First-principles data

transition-state theory on r2SCAN+rVV10 predicts that MoF6 adsorbed on a full inhibitor layer of bis(dimethylamino)dimethylsilane (bound by SiMe2(NMe2)2 + H* → SiC4H12N* + C2H7N; 2.1 per nm²) on amorphous SiO2 with 4.1 OH per 100 Å² of surface (simulation cell cross-section 1.45 nm²) (remark: not checked against measurements; one patch of a glass that a learned potential made; the slab has a lower form; with estimated vibrations) has an activation energy of non-dissociative desorption at 400 °C (Arrhenius) of 0.49 eV, a log10(A_des / s⁻¹) for molecular desorption at 400 °C of 15.3, a base-10 logarithm of the rate constant for desorption of the intact molecule in s⁻¹ at 250 °C of 10.5, a base-10 logarithm of the rate constant for desorption of the intact molecule in s⁻¹ at 400 °C of 11.6 and a base-10 logarithm of the rate constant for desorption of the intact molecule in s⁻¹ at 550 °C of 12.3.